First-principles data

- zinc blende gallium arsenide, V$_{\mathrm{As}}$–V$_{\mathrm{Ga}}$ pair, charge -1, spin 1/2, about Cs symmetry, nucleus: As with 4 Ga at 2.45 to 2.46 Å, 6.22 Å from the atom with the most spin: r2SCAN on HSE06 geometries (remark: this charge is never the stable one; the isotropic part lacks core polarization; in a test radical the isotropic part was over 25% off the all-electron value) isotropic hyperfine coupling to arsenic-75 37.2 MHz, axial hyperfine interaction parameter b for ⁷⁵As (where A∥ = a + 2b) 5.42 MHz